Computed values

Compound, Space group, System, Functional, Result
LuCoH3, Cmcm, "(100) surface, 7.1 Å film", r2SCAN, calculated smallest direct gap 0.382 eV
GaAlSb2, I-42d, "(110) surface, 13.0 Å film", HSE06, electron affinity 3.87 eV
Ga₄NP₃, P3m1, "(11-20) facet, 9.2 Å film", vdW-DF2, electron affinity 4.67 eV
Rh₂BaSb, R-3m, "(11-20) facet, 9.0 Å film", PBEsol, density of states within about 0.2 eV of the Fermi level 0.535 states/eV per atom